DFT results

Cu4 S1 Sb4 Se3 Te4 (space group Pm, No. 6) | r²SCAN+D3(BJ) | lattice constant a: 7.138 Å | lattice constant b: 4.135 Å | lattice constant c: 13.80 Å | density: 6.297 g/cm³ | mean distance to the nearest neighbour: 2.651 Å | β of the conventional cell: 100.2 °